* aluminium antimonide (AlSb) [F-43m, No. 216], copper at an interstitial site: DD-RSH-CAM (remark: a lower state may be missing; the guest may have taken a host atom's site; spin-orbit coupling matters here, and is left out; less sure for a partly filled d or f shell; this method missed its lab check) transition level above valence band (+1/-1) 1.31 eV, transition level below conduction band (+1/-1) 0.48 eV
* OH-terminated amorphous SiO2 (4.1 OH nm⁻²), Ti atom (bonded to 4 F, and to 2 O of the surface) of intact adsorbed TiF4, coverage = 0.69/nm2: r2SCAN on r2SCAN+rVV10 geometries (remark: one small patch, and a learned potential made the glass; the surface is metastable, as it has a lower form; less sure, as electrons probably drifted into a level that the hole pulls down) Bader charge of Ti (with the core hole, counting its charge) 2.29 e, adsorbate's gain of Bader electrons with the core hole (which overstates the charge transfer) 0.35
* OH-terminated amorphous InGaZnO4 (6.9 OH nm⁻²), Cl atom (bonded to Si; accepting 2 H bonds from O) of intact adsorbed SiH2Cl2, coverage = 0.86/nm2: r2SCAN on r2SCAN+rVV10 geometries (remark: one small patch, and a learned potential made the glass; the surface is metastable, as it has a lower form; at best metastable, as a reacted form is lower) Bader charge of Cl (ground state) -0.76 e, Bader charge of Cl (with the core hole, counting its charge) 0.01 e, adsorbate's gain of Bader electrons with the core hole (which overstates the charge transfer) 0.14
* H-transfer step from adsorbed CH3CH to the W(110) surface, CH3CH* → CH3C* + H*: rev-vdW-DF2 (remark: this method missed its lab check) activation barrier from the adsorbed reactant 0.13 eV
* thermal ALD of CoSi2 on Si-terminated CoSi2(111) from Co(CO)3(NO), then SiHCl3, then H2, doses: 10 Pa for 2 s then 100 Pa for 10 s then 100 Pa for 10 s, with 5 s purges: a mean-field microkinetic model on r2SCAN+rVV10//rev-vdW-DF2 (worse than guessing on published processes) (remark: this model missed its lab check; the model has no sink for the precursor's carbon, so any that stays limits growth; some by-products' volatility is assumed; no growth of CoSi2, with solid Si3N4 favoured; that may be false, as this functional puts deposition too far uphill) net Co growth per cycle (200 °C) 0.00 atoms/nm², net Si growth per cycle (200 °C) 0.00 atoms/nm²
* gaseous Ta(CH3)3Cl: ωB97M-V//ωB97X-D3(BJ) ground-state spin multiplicity 2
* gaseous RuS2⁻, anion of: ruthenium disulfide: ωB97M-V//ωB97X-D3(BJ) (remark: a ground state's spin is unsure) ground-state spin multiplicity 4
* gas-phase ion-pair formation e⁻ + MoCl3(NCMe) → MoCl3⁻ + MeCN⁺ + e⁻, NCMe: acetonitrile: B2GP-PLYP-D3(BJ)//ωB97X-D3(BJ) (remark: not checked against measurements) thermochemical threshold energy at 0 K 10.49 eV
* gas-phase reaction GaF3(NH3) → GaF3 + NH3: a collision-limit estimate on CCSD(T)//PBE0-D3(BJ) (remark: not checked against measurements) log10 of an upper bound on the high-pressure rate constant in s⁻¹ (200 °C) 0.0, log10 of an upper bound on the high-pressure rate constant in s⁻¹ (300 °C) 3.0, log10 of an upper bound on the high-pressure rate constant in s⁻¹ (400 °C) 5.0
* perovskite-phase SrTiO3 with Si occupying 1 of the Ti sites in 4 formula units, P4/m phase, no external stress: r2SCAN+rVV10 (remark: not checked against measurements) effective coordination number of Si 6, largest displacement of Si from its ideal site 0.00 Å, mean bond length of Ti 1.945 Å, shortest bond of Ti 1.906 Å, effective coordination number of Ti 5.9, largest displacement of Ti from its ideal site 0.00 Å
* gaseous SeMe(SH), name: methyl(sulfanyl)selenium: ωB97M-V without VV10//ωB97X-D3(BJ) dipole moment 1.64 D
* c-elemental silicon, complex of the vacancy and a substitutional boron dopant, defect charge -1, total spin 1, approximate point group C3v: PBEsol on HSE06 geometries (remark: such values missed their lab check; not corrected for spin contamination) zero-field splitting D (spin-spin part only) 642 MHz, size of the zero-field splitting E (spin-spin part only) 0.00 MHz
* dissociation of adsorbed CF into C* and F* on Rh(111): optB88-vdW//rev-vdW-DF2 (remark: not checked against measurements) reaction energy (each species adsorbed separately) 0.41 eV
* intermediate formed during F⁻-induced Si–O scission of the SiO2 model cluster Si(OH)2F-OSiH3 in water, 3 further explicit waters, etchant at 1 mol/L, associative path; at this point: adduct: B3LYP-D4/C-PCM Si-O distance (bond to the leaving group) 1.666 Å
* supported Ag_2 cluster on bare α-Al2O3(0001), without surface reaction: rev-vdW-DF2 (remark: the same calculation in r2SCAN+rVV10 missed its lab check; the flat form isn't level) energy of the heaped or upright form less the flat-lying form 0.59 eV
* clean TiN(100) slab, intact adsorbed tBuCOOH, coverage = 0.86/nm2: r2SCAN on r2SCAN+rVV10 geometries (remark: at best metastable, as a reacted form is lower) work function with the adsorbate 2.72 eV